DFT results

DFT-r2SCAN gives a neutral P-on-As antisite in HfZrAsP (space group P-3m1, trigonal) (calculated in a cell of 32 atoms) a mean outward shift of the defect site's first shell of neighbours of -0.045 Å and a largest shift of a host atom of 0.050 Å. DFT-r2SCAN predicts that the (110) surface of Sc2PdAu (space group P4/mmm) (4.7 Å film) has a surface energy of 1.2 J/m². MS1 predicts that HgZnSeTe (space group P3m1) (remark: doubtful: it includes the strain energy of another functional's geometry) has a formation energy of -0.3 eV per atom. BEEF-vdW gives the Ag$_5$Zn$_2$Ga$_4$ (100) surface (space group C2/m, monoclinic) (slab thickness = 9.2 Å) a density of states within about 0.2 eV of the Fermi level of 0.386 states/eV per atom. PET-OMat-S (machine-learned potential) predicts that the ZrNi$_2$Si$_2$ (100) surface (space group P4/nmm, tetragonal) (slab thickness = 5.7 Å) has a surface energy of 1.9 J/m². DFT-HSE06 gives a S-on-C substitution (site 5 of 8) in ordered Ta$_{0.5}$Nb$_{0.5}$C (space group R3m, rhombohedral) (4.17% S-doped) a density of states within about 0.4 eV of the Fermi level of 0.277 states/eV per atom. DFT (LDA) gives a sheet of ScBiTe3 (remark: doubtful) an electron affinity of 4.7 eV. DFT-r2SCAN predicts that a neutral Ti vacancy (site 2 of 3) in NbTi3O8 (space group Pmm2) (24-atom cell, from the pure elements) (remark: doubtful: a missing or small moment may come from starting with too little spin, or none) has a formation energy of 11.9 eV. revTPSS predicts that Cs$_2$SrGe$_2$Se$_4$ (space group C2/m, monoclinic) has a mean electron effective mass of 0.33 electron masses. r²SCAN+SOC predicts that LiCu8 (space group C2/m) has a density of states within about 0.4 eV of the Fermi level of 0.283 states/eV per atom. DFT-PBEsol gives YMgZn$_{11}$ (space group P1, triclinic) (closely spaced dopants) (remark: doubtful: the reference from which the result counts may be unsound) an interaction energy of the pair (negative for attraction) of 0.105 eV. DFT-HSE06 gives a neutral As-on-In antisite in In$_2$Ga$_2$AlAs$_5$ (space group I-4m2, tetragonal) (calculated in a cell of 30 atoms) a theoretical widest gap near the Fermi level of 0.620 eV and a theoretical gap between filled and empty levels of 0.620 eV. DFT-HSE06 gives the LaScNiP$_2$ (10-10) surface (space group P6$_3$mc, hexagonal) (slab thickness = 3.5 Å) a theoretical smallest direct gap of 0.395 eV. DFT-PBEsol gives the ZrIrP (100) surface (space group Pnma, orthorhombic) (slab thickness = 9.7 Å) a surface energy of 2.7 J/m². DFT-PBEsol gives a Si-on-Al substitution in ordered In$_{0.6}$Al$_{0.4}$P (space group C2/m, monoclinic) (1 out of 6) a density of states within about 0.4 eV of the Fermi level of 0.409 states/eV per atom. DFT-HSE06 gives As substituting for Se in Hg3Se2Cl2 (space group I213) (1 in 8) (remark: doubtful: it includes the strain energy of another functional's geometry) a substitution energy of 1.5 eV. HSEsol predicts that Na$_2$ZnSnS$_4$ (space group I-42m, tetragonal) has a theoretical band gap of 2.5 eV. Experiment gives Na2ZnSnS4 (tetragonal, I-4) a band gap of 3.1 eV. DFT-r2SCAN predicts that the Hf$_3$Al$_2$ (100) surface (space group P4$_2$/mnm, tetragonal) (slab thickness = 3.7 Å) has a work function of 4.0 eV. DFT-r2SCAN gives the BaTiV$_2$O$_8$ (110) surface (space group C2/m, monoclinic) (slab thickness = 4.7 Å) a theoretical band gap of 3.0 eV. DFT-HSE06 gives the Sc$_5$Bi (010) surface (space group Cmmm, orthorhombic) (slab thickness = 20.9 Å) (remark: doubtful: it includes the strain energy of another functional's geometry) a surface energy of 1.5 J/m². TASK gives the (110) surface of Ta2Mo3 (space group P4/mmm) (9.0 Å film) a work function of 4.2 eV. DFT-HSE06 predicts that a (001)-cut slab of YAuSi (approximately 12 Å thick, indexed in the ordered unit cell, with La on the outermost Y sites) has a density of states within about 0.2 eV of the Fermi level of 0.395 states/eV per atom. SevenNet-l3i5 (machine-learned potential) predicts that an Al-on-Sn substitution (5-fold site) in Ba$_2$Ag$_4$InSn$_3$ (space group C222, orthorhombic) (1 out of 9) has a substitution energy of 0.5 eV. DFT-r2SCAN predicts that the Ta$_4$Rh$_5$ (100) surface (space group I4/mmm, tetragonal) (slab thickness = 12.6 Å) has a work function of 4.3 eV. sX-LDA gives the (11-20) surface of SrCaNF (space group R3m) (9.0 Å film) a theoretical band gap of 1.0 eV. HISS gives a neutral O interstitial defect in Fr$_3$As (space group P6$_3$/mmc, hexagonal) (calculated in a cell of 24 atoms) a density of states within about 0.4 eV of the Fermi level of 0.920 states/eV per atom. DFT-PBEsol predicts that a neutral Cd-on-Hg antisite in Cd$_3$HgS$_3$Se (space group Amm2, orthorhombic) (32-atom cell, μ$_i$ = μ$_i$(pure element)) has a formation energy of -0.9 eV. DFT-HSE06 predicts that the YAuO$_2$ (11-20) surface (space group R-3m, rhombohedral) (slab thickness = 12.4 Å) has a theoretical band gap of 3.5 eV. MS1 predicts that the Mg$_2$Zn$_3$S$_3$Te$_2$ (11-20) surface (space group R3m, rhombohedral) (slab thickness = 4.1 Å) has a theoretical smallest direct gap of 3.419 eV. DFT-PBEsol predicts that Zn5TeS2Se2 (space group P1) has a highest zone-centre vibration of the computed cell of 307.9 cm⁻¹, an energy of mixing from Zn5S3Se2 and Zn5Te3Se2 in the C2 structure of 13.17 meV/atom and a hole mass (harmonic mean over directions) of 0.282 m_e. HSEsol gives Mg$_4$Pd$_9$AuP$_4$ (space group Cm, monoclinic) (dopants on mutually distant sites) (remark: doubtful: it includes the strain energy of another functional's geometry) an interaction energy of the pair (negative for attraction) of 0.743 eV. DFT (LDA) predicts that a freestanding sheet of ordered Sb$_2$Se$_{1.5}$Te$_{1.5}$ (remark: doubtful) has an ionization potential of 5.4 eV.